compound & space group & case & functional & remark & result \\
\hline
amorphous In-Ga-Zn-O (In:Ga:Zn = 1:3:6) & - & Ga atom (bonded to 4 O; 2.76 Å from the defect) at interstitial H (charge +1; as a hydroxyl; nearest metals Zn at 2.4 Å, Zn at 2.4 Å, Zn at 2.6 Å, Ga at 2.8 Å and Zn at 2.8 Å) & LAK on r²SCAN geometries & such values missed their lab check; a learned potential made the glass; includes a lasting rearrangement of the glass & nuclear quadrupole coupling constant C_Q of ⁷¹Ga -8.1 MHz \\
a free-standing (100) film of 6 cation layers cut from rutile (P42/mnm) SnO2 & - & 2×1 cell, with 1 × (O added as a peroxide) on each face per 30 Å² cell & LDA on r²SCAN+rVV10 geometries & not checked against measurements & surface energy γ (mean of both faces, relative to the crystal and free O2 at 0 K) 1.99 J m⁻²; 0 K formation energy E$_f$ relative to bulk rutile (P42/mnm) and O$_2$(g) 628.6 meV per cation; energy to add oxygen from O$_2$ to the adsorbate-free film as peroxide, per added atom (negative if downhill) 0.856 eV; absolute vacuum-level difference between the two surfaces 0.02 eV \\
short-circuited metal-ferroelectric-metal capacitor with (001)-oriented Pca21 Hf$_{0.5}$Zr$_{0.5}$O$_2$ and RuAl(110) electrodes & - & 8 cation planes thick, ordered alloy, CsCl-type RuAl strained to fit the film, abrupt single-domain model, polarization counted from cubic fluorite, with 1/2 O removed and 1/2 N added for each outermost cation at its top interface, polarized away from the top interface & PBEsol with a finer k-mesh on r²SCAN+rVV10 geometries & the same calculation in HSE06 missed its lab check & n-type SBH (polarization away from the interface) 1.42 eV; electron barrier Φ$_e$ at the interface with positive bound polarization charge 1.42 eV; hole Schottky barrier height with polarization pointing away from the interface 2.62 eV; hole barrier height for polarization directed toward the interface 2.62 eV \\
step Ir(acac)(CO)$_2$* → Ir(CH$_3$C(O)CC(CH$_3$)O)(CO)$_2$* + H* on the (211) surface of iridium precovered with 7.7 NH species per square nanometre & - & 1.82 nm² cell, acac: acetylacetonate & optB88-vdW//rev-vdW-DF2 & the same calculation in rev-vdW-DF2 missed its lab check on clean surfaces' barriers; the barrier may be far too high, as the path may not begin at the reactant's lowest pose & transition-state level on the energy profile, with the gas-phase reactant as zero -1.22 eV; change in transition-state energy from the clean surface, with both energies relative to the gas 1.90 eV \\
the reaction Cu(CH3)* → Cu* + CH3* on Al/Cu-terminated η2-CuAl(001) (axes b < c < a) & - & - & r²SCAN+rVV10//rev-vdW-DF2 & the same calculation in rev-vdW-DF2 missed its lab check & forward activation barrier from the adsorbed reactant 0.79 eV \\
otherwise H-covered Si(110) & - & reaction SiH3CH3(g) → SiH2CH3* + H* (dissociative adsorption) at two top atoms that face each other across a trough (bare Si and bare Si), 1.25 nm² cell & r²SCAN+rVV10 & - & d_Si-Si (new bond, final state) 2.36 Å; H-Si bond length of the newly formed bond in the product 1.49 Å \\
polar orthorhombic (Pca21) HfO$_2$ with In on 6.25% of the cation sites and compensating vacancies on 1.56% of the O sites & - & biaxially strained (-2%) (111) film, single Hf$_{30}$In$_2$O$_{63}$ SQS, coherent polarization reversal, O-crossing path through Pbcm (cation planes traversed) & HSE06 on r²SCAN+rVV10 geometries & not checked against measurements & ΔE$_{sw}$ (switching barrier) 181.5 meV per formula unit \\
Bi at the Σ9 (221)[1-10] symmetric tilt grain boundary in bcc Mo & - & one solute atom per 0.89 nm² & DFT (PBEsol) & the same calculation in r2SCAN missed its lab check & lowest segregation energy, referenced to a substitutional site in bulk Mo (negative values favour segregation) -1.89 eV \\
formation of CH$_2$CHCH$_2$* and H* from CH$_3$CHCH$_2$* on the Al/Co-terminated CoAl(110) slab with AlCl preadsorbed at a surface density of 6.6 nm⁻² & - & surface cell area 0.91 nm² & r²SCAN+rVV10//rev-vdW-DF2 & the same calculation in rev-vdW-DF2 missed its lab check on clean surfaces' barriers; the layer rearranges into a higher form than its reference, and a lower one may exist; the slab's lower magnetic state isn't used & forward activation barrier from the adsorbed reactant 1.31 eV; transition-state level on the energy profile, with the gas-phase reactant as zero 0.61 eV; change in transition-state energy from the clean surface, with both energies relative to the gas 1.74 eV \\
h-boron nitride & P6$_3$/mmc & C-for-B substitution (CB), M$_{tot}$ = 0 μ_B at q = +1, M$_{tot}$ = 1 μ_B at q = 0 & HSE06 hybrid DFT & such values missed their lab check & PL band width W(0 K) for electron capture by the +1 state 0.49 eV; 0 K emission peak width (FWHM) for capture of a VBM hole by the 0 charge state 0.66 eV \\
amorphous Ga-Zn oxide (Ga:Zn = 1:1) & - & O atom (bonded to 2 Ga and 1 Zn at 1.84 to 1.95 Å), defect-free, quenched sample 6 & LAK on r²SCAN geometries & such values missed their lab check; a learned potential made the glass & ¹⁷O quadrupolar coupling constant C_Q 4.10 MHz \\
aqueous-phase scission of the gallium–oxygen bond in GaF$_2$(H$_2$O)-OGa(OH)$_2$(H$_2$O) (a molecular model for Ga$_2$O$_3$) by the F⁻ ion & - & 3 additional explicit water molecules, 1 M etchant, pathway in which the metal first binds the incoming group & ωB97M-V/SMD//B3LYP-D4 & this method missed its lab check; the change with temperature is unreliable; the metal has fewer neighbors than in many solids, so may react far more easily than its film; the metal may hold too few waters; ωB97M-V's barriers on metals are below measured ones; forms with a further bridge, which can be much lower, were left out & ΔG‡ at 80 °C (maximum rise in G from the reactants or any prior minimum) 42.9 kJ mol⁻¹; per-bond log10 TST rate (rate in s⁻¹) for 1 M etchant at T = 80 °C 6.5 \\
amorphous In-Ga-Zn-O (In:Ga:Zn = 2:1:2) & - & Zn atom (bonded to 4 O; 3.76 Å from the defect) at an O vacancy holding one H (charge +1; as H on metal; the missing O was bonded to 1 In and 3 Zn; nearest metals Zn at 1.9 Å, Zn at 2.3 Å, Zn at 2.5 Å, In at 2.8 Å and Zn at 3.8 Å) & r2SCAN meta-GGA & not checked against measurements; a learned potential made the glass; without the cell's charged background, about 0.2 eV higher per unit of positive charge; with the core hole its sign may differ & initial-state ΔBE(Zn 1s) vs. the Zn mean in the defect-free film -0.34 eV; initial-state Zn 1s core-level binding energy shift relative to the same atom in the defect-free structure -0.23 eV \\
TiSi2 & Fddd & free-standing 1.24 nm thick (111) film, with a the shortest axis and c the longest, 20 atomic layers, both faces Si-terminated and cut 0.28 Å above the next Si layer, with 4.4 N atoms/nm² adsorbed in an ordered layer on the top face & PBEsol on rescaled r²SCAN geometries & not checked against measurements; for the clean film: partly reconstructed from the ideal cut & surface binding energy per adsorbed N atom with respect to ½ N$_2$ (negative if favourable, not ZPE-corrected) -1.29 eV \\
(111) surface of germanium with every outermost atom terminated by a single hydrogen atom & - & etch step F2(g) → F (on a further Ge) + F (on a further Ge), with the surface's Ge-H parted, and Ge-H and H-F formed (the first reaction of F2 near the Ge-Ge back bond of (*Ge)GeF3; once the site has reacted with 2 HF), 1.25 nm² surface cell & r²SCAN+rVV10 & its k-points omit Γ, so the gap may be too wide & slab valence band maximum (VBM) including surface states, relative to vacuum, before reaction -5.44 eV; pre-reaction lowest unoccupied energy level of the slab with respect to vacuum -3.98 eV \\
a-InGaO (In:Ga = 1:5) & - & O atom (neighbours Ga at 1.89 Å (which has 4 O), Ga at 1.92 Å (4 O), In at 2.25 Å (5 O), In at 2.53 Å (5 O); 2.51 Å from the defect) at an O vacancy (charge +2; the missing O was bonded to 1 In and 3 Ga; nearest metals In at 2.0 Å, Ga at 2.2 Å, Ga at 2.4 Å, Ga at 2.8 Å and Ga at 3.3 Å), broadening of 1 eV, energy axis shifted so the ZnO peak matches experiment & r²SCAN with a full core hole & such values missed their lab check; a learned potential made the glass; includes a lasting rearrangement of the glass & photon energy at which the O K-edge absorption cross section first reaches 0.25 Mb 532.36 eV; intensity-weighted mean energy of the O K-edge absorption (528–548 eV) 538.42 eV; photon energy of the 1st of 3 absorption maxima at the oxygen K edge 533.5 eV; absorption peak position E$_{peak}$ at the O K edge (peak 2 of 3) 537.1 eV; O K-edge absorption peak energy (3rd of 3 peaks) 540.1 eV \\
clean GaAs(001)-c(4×4)β & - & reaction GeH4(g) → GeH3* + H* (dissociative adsorption) at the two atoms of one dimer (bare As and bare As), the dimer is the middle one of its block, 1.28 nm² cell & HSE06-D3(BJ)//r²SCAN+rVV10 & not checked against measurements & E$_{ads}$ before reaction (negative = bound) -0.38 eV \\
alpha-aluminum oxide & R$\bar{3}$c & complex of a Hf-for-Al substitution and a La-for-Al substitution (HfAl–LaAl), charge +1, atom: O with 3 Al at 1.85 to 2.03 Å and 1 Hf at 2.01 Å, 2.0 Å from the defect & PBEsol ΔSCF on r²SCAN geometries & such values missed their lab check & O 1s core-level shift relative to the perfect crystal 0.44 eV \\
clean Cu(111) & - & C atom (bonded to 2 H, C and Ru) of intact adsorbed RuCpEt(CO)2, at a coverage of 1.14/nm² & r²SCAN ΔSCF on r²SCAN+rVV10 geometries & its lab check passed, but had no case like this & C 1s binding energy (referenced to the Fermi level, calibrated to one measured line) 284.08 eV \\
CH$_3$OH(a) → CH$_3$O(a) + H(a) on Ru(0001) precovered with 2.9 trimethylenemethane/nm² & - & 1.02 nm² cell, tmm: trimethylenemethane & rev-vdW-DF2 & - & transition-state O–H bond length for the bond being broken 1.44 Å; magnitude of the imaginary vibrational wavenumber at the saddle point, slab kept rigid 912 cm^-1; q$_{ads}$(TS), net Bader charge -0.45 e; ZPE difference between transition state and initial state -0.19 eV \\
wurtzite GaN & P63mc & Be on Ga's site next to S on N's site, charge 0, atom: Be with 3 N at 1.75 to 1.76 Å and 1 S at 2.14 Å, part of the defect & HSE06 ΔSCF on r²SCAN geometries & such values missed their lab check, which had only other elements & Be 1s core-level binding energy shift relative to substitutional Be on the Ga site in charge state -1 0.45 eV \\
beta-Ga2O3 & C2/m & N on O's site next to a vacancy of Ga, on the Ga site with 4 O neighbours at a mean 1.84 Å and the O site with 3 Ga neighbours at a mean 1.87 Å, net spin 2 μB at charge 0 and 1 μB at charge -1 & HISS & one charge is never the lowest (negative U); this method missed its lab check & (0/−) thermodynamic transition level above the valence band edge 3.63 eV; (0/−) thermodynamic transition level below the conduction band edge 1.76 eV \\
CH$_3$CCH$_3$* → CH$_3$CCH$_2$* + H* on the Ni/Si-terminated NiSi(010) surface (lattice parameters b < a < c) & - & - & RPBE//rev-vdW-DF2 & the barrier may be too low, as DFT didn't follow the whole path & forward activation barrier from the adsorbed reactant 1.00 eV \\
elementary step SiH$_3$CH$_3$* → SiH$_2$CH$_3$* + H* on the F-precovered (5.1 per nm²) Si-terminated IrSi(011) surface, axes b < a < c & - & surface cell area 1.57 nm² & harmonic transition-state theory on rev-vdW-DF2 & this method missed its lab check on clean surfaces' barriers; any barrier to entering the layer is left out & log₁₀ of the reaction probability per gas-surface collision at 300 °C, without blocking by the layer 0.0 \\